Computed values

DFT-r2SCAN predicts that Tl(NO3)2 [P1] has a bulk modulus divided by modulus of rigidity of 1.71, a v_l of 2.09 km s⁻¹, a transverse wave speed c_T of 1.20 km s⁻¹, a Debye-averaged speed of sound of 1.33 km s⁻¹, a Debye temperature (Θ_D) of 162 K and a theoretical minimum κ_L of 0.42 W m⁻¹ K⁻¹.
DFT-r2SCAN gives orthorhombic Sc4AsS2 [No. 63] (remark: metallic, and in good metals electrons carry most of the heat) a bulk modulus divided by modulus of rigidity of 1.94, a v_l of 6.47 km s⁻¹, a transverse wave speed c_T of 3.57 km s⁻¹, a Debye-averaged speed of sound of 3.98 km s⁻¹, a Debye temperature (Θ_D) of 443 K and a theoretical minimum κ_L of 1.1 W m⁻¹ K⁻¹.